According to PET-OMAD-S (machine-learned potential), rhombohedral Ga₂AlB₂As₅ [R3m, No. 160] has a lowest optical phonon frequency at Γ (imaginary shown as negative) of 46.22 cm^-1.
According to DFT-PBEsol, Cs2TaBr6 [Fm-3m] has a lowest optical phonon frequency at Γ (imaginary shown as negative) of 39.45 cm^-1.
At the DFT (r2SCAN) level, La4Y4Sc [I4/mmm] shows a lowest optical phonon frequency at Γ (imaginary shown as negative) of 48.12 cm^-1.
According to PET-OMat-S (machine-learned potential), hexagonal Mg₆AuBi₂ [P-62m, No. 189] has a lowest optical phonon frequency at Γ (imaginary shown as negative) of 41.74 cm^-1.
According to PET-MAD-S 1.6 (machine-learned potential), cubic CaCuBi [F-43m, No. 216] has a lowest optical phonon frequency at Γ (imaginary shown as negative) of 120.6 cm^-1.
According to MEAM (force field), orthorhombic MnFe₃Co [Cmmm, No. 65] has a lowest optical phonon frequency at Γ (imaginary shown as negative) of 65.10 cm^-1.
According to MACE-MPA-0 (machine-learned potential), MgLa2Zn [P4/mmm] has a lowest optical phonon frequency at Γ (imaginary shown as negative) of 72.62 cm^-1.
According to DFT-PBEsol, hexagonal Ni₆Zn₂Ge [P-62m, No. 189] has a lowest optical phonon frequency at Γ (imaginary shown as negative) of 52.24 cm^-1.
At the DFT-PBEsol level, tetragonal Ir₂CoNi [I-4m2, No. 119] shows a lowest optical phonon frequency at Γ (imaginary shown as negative) of 155.8 cm^-1.
At the EAM (force field) level, rhombohedral NiAgCu₅ [R3m, No. 160] shows a lowest optical phonon frequency at Γ (imaginary shown as negative) of 35.64 cm^-1.
According to DFT-PBEsol, LaYGa2 [P4/mmm] has a lowest optical phonon frequency at Γ (imaginary shown as negative) of 83.32 cm^-1.
At the DFT-PBEsol level, orthorhombic RuFeIr₄ [Pmmm, No. 47] shows a lowest optical phonon frequency at Γ (imaginary shown as negative) of 89.08 cm^-1.
At the DFT-PBEsol level, TiPtO4 [I41md] shows a lowest optical phonon frequency at Γ (imaginary shown as negative) of 101.4 cm^-1.
At the Stillinger-Weber (force field) level, orthorhombic HgZn₂S₃ [Fdd2, No. 43] shows a lowest optical phonon frequency at Γ (imaginary shown as negative) of 43.50 cm^-1.
According to DFT-PBEsol, hexagonal Hf₂Mn₃Fe [P6₃/mmc, No. 194] has a lowest optical phonon frequency at Γ (imaginary shown as negative) of 76.74 cm^-1.
At the MACE-MPA-0 (machine-learned potential) level, trigonal In₂GaPSb₂ [P3m1, No. 156] shows a lowest optical phonon frequency at Γ (imaginary shown as negative) of 37.31 cm^-1.
At the DFT-PBEsol level, rhombohedral BaAuZnIn [R3m, No. 160] shows a lowest optical phonon frequency at Γ (imaginary shown as negative) of 62.29 cm^-1.
At the PET-MAD-S 1.6+D3(BJ) (machine-learned potential) level, CsK2At3 [P-3m1] shows a lowest optical phonon frequency at Γ (imaginary shown as negative) of 28.88 cm^-1.
According to PET-OMat-S (machine-learned potential), Zr2TiN [P63/mmc] has a lowest optical phonon frequency at Γ (imaginary shown as negative) of 44.96 cm^-1.
According to DFT-PBEsol, tetragonal RuNi₃Al₄ [P4/mmm, No. 123] has a lowest optical phonon frequency at Γ (imaginary shown as negative) of 110.2 cm^-1.
According to MACE-MPA-0 (machine-learned potential), trigonal LaIrSbO₆ [P312, No. 149] has a lowest optical phonon frequency at Γ (imaginary shown as negative) of 106.4 cm^-1.
According to DFT-PBEsol, trigonal Pt₃SeTe₅ [P31m, No. 157] has a lowest optical phonon frequency at Γ (imaginary shown as negative) of 81.01 cm^-1.
According to DFT-PBEsol, monoclinic Ni₅O₈ [C2/m, No. 12] (remark: not the ground state; doubtful) has a lowest optical phonon frequency at Γ (imaginary shown as negative) of 175.1 cm^-1.
At the DFT-PBEsol level, tetragonal Sc₃Mo₄ [I4/mmm, No. 139] shows a lowest optical phonon frequency at Γ (imaginary shown as negative) of 63.17 cm^-1.